Calculated properties

Calculations on the decomposition of surface-bound CCOH to surface-bound CCO and hydrogen adatom on Ir(211) with r2SCAN+rVV10//rev-vdW-DF2 (remark: not checked against measurements) yield a reaction energy with each species adsorbed separately of -0.18 eV.